Task: estimate the SCAN result for trigonal ZrHfS3Te [P3m1] (remark: doubtful: it includes the strain energy of another functional's geometry).
Answer: enthalpy of formation -1.59 eV/atom

Q: What does PBE give for Zr4As5P3 [Pm] (remark: doubtful: it includes the strain energy of another functional's geometry)?
A: The enthalpy of formation is -0.90 eV/atom.

Task: estimate the LDA result for TiAl4 [C2/m].
Answer: enthalpy of formation -0.21 eV/atom

Q: What does PBEsol give for cubic AgSe [F-43m]?
A: The enthalpy of formation is 0.13 eV/atom.

Q: What does PBE+D3(BJ) give for trigonal ordered InSe0.5S0.5 [P-3m1]?
A: The enthalpy of formation is -0.52 eV/atom.

Task: estimate the r2SCAN result for trigonal Cd6SSe3Te2 [P3m1].
Answer: enthalpy of formation -0.67 eV/atom

Q: What does PBEsol+D3(BJ) give for Cu2CdSnTe2S2 [Fmm2] (remark: doubtful: it includes the strain energy of another functional's geometry)?
A: The enthalpy of formation is -0.24 eV/atom.

Q: What does PET-MAD-S 1.6 (machine-learned potential) give for tetragonal ordered Ta2Se0.5S0.5 [P4mm]?
A: The enthalpy of formation is -0.62 eV/atom.

Task: estimate the PET-OMAD-S (machine-learned potential) result for AlGaS3 [R3c].
Answer: enthalpy of formation -0.83 eV/atom

Q: What does rev-vdW-DF2 give for tetragonal ordered FeS0.5Se0.5 [P4mm]?
A: The enthalpy of formation is -0.46 eV/atom.

Task: estimate the PBEsol result for monoclinic PbSn3Si4C5Ge3 [Pm].
Answer: enthalpy of formation 0.52 eV/atom

Q: What does PBE give for tetragonal TlNi2Se2 [I4/mmm] (remark: doubtful: it includes the strain energy of another functional's geometry)?
A: The enthalpy of formation is -0.23 eV/atom.

Q: What does PET-OMat-S (machine-learned potential) give for orthorhombic CdV2Sc2Mg [Cmmm]?
A: The enthalpy of formation is 0.11 eV/atom.

In experiments on NbNaO3 (Pbcm), the formation enthalpy is -1315.9 kJ/mol (298 K).
Q: What does PBE give for rhombohedral NbNaO3 [R3c] (remark: doubtful: it includes the strain energy of another functional's geometry)?
A: The enthalpy of formation is -2.47 eV/atom.

Q: What does PBEsol give for trigonal Cs3Sb2Br9 [P-3m1]?
A: The enthalpy of formation is -1.34 eV/atom.

Q: What does PBEsol give for monoclinic ordered Sn0.125Si0.875 [C2/m]?
A: The enthalpy of formation is 0.07 eV/atom.

Q: What does PBEsol give for monoclinic RbCsH4P2O8 [Pm] (remark: doubtful: it includes the strain energy of another functional's geometry)?
A: The enthalpy of formation is -1.92 eV/atom.

Task: estimate the PET-OMat-S+D3(BJ) (machine-learned potential) result for cubic PtZrSi [F-43m].
Answer: enthalpy of formation -1.02 eV/atom

Q: What does PBE give for trigonal Mg3S2Se [P31m] (remark: doubtful: it includes the strain energy of another functional's geometry)?
A: The enthalpy of formation is -1.38 eV/atom.

Q: What does revPBE give for FePtSi2 [P21] (remark: doubtful: it includes the strain energy of another functional's geometry)?
A: The enthalpy of formation is -0.35 eV/atom.

Task: estimate the r²SCAN+rVV10 result for rhombohedral BiSbSe2Te [R3m].
Answer: enthalpy of formation -0.27 eV/atom

Q: What does PBE+D3 give for monoclinic Zn5CdS3Se3 [Cm] (remark: doubtful: it includes the strain energy of another functional's geometry)?
A: The enthalpy of formation is -0.74 eV/atom.

Task: estimate the PBEsol result for monoclinic AlSc5N6 [C2/m].
Answer: enthalpy of formation -1.89 eV/atom

Task: estimate the PBE result for monoclinic In5AlP3As3 [Cm].
Answer: enthalpy of formation -0.28 eV/atom

Task: estimate the PBE result for Ga4SbP3 [P-43m].
Answer: enthalpy of formation -0.29 eV/atom

Task: estimate the PBEsol result for orthorhombic NbZrHfN3 [Imm2] (remark: doubtful: it includes the strain energy of another functional's geometry).
Answer: enthalpy of formation -1.92 eV/atom

Experiment gives TaSi2 (hexagonal, P6222) a formation enthalpy of -119.2 kJ/mol.
Task: estimate the r2SCAN result for tetragonal TaSi2 [I4/mmm] (remark: doubtful: it includes the strain energy of another functional's geometry).
Answer: enthalpy of formation -0.37 eV/atom

Task: estimate the SevenNet-l3i5 (machine-learned potential) result for cubic ordered ZnTe0.75S0.25 [P-43m].
Answer: enthalpy of formation -0.52 eV/atom

Q: What does MACE-MPA-0 (machine-learned potential) give for Yb4SO3 [Pm-3m]?
A: The enthalpy of formation is -2.79 eV/atom.

Q: What does LDA give for rhombohedral Ir3La [R-3m]?
A: The enthalpy of formation is -0.50 eV/atom.

Task: estimate the PBEsol result for cubic ordered AlAs0.25P0.75 [P-43m].
Answer: enthalpy of formation -0.54 eV/atom

Q: What does PET-MAD-S 1.6 (machine-learned potential) give for monoclinic Al12As9Sb2P [Pm]?
A: The enthalpy of formation is -0.54 eV/atom.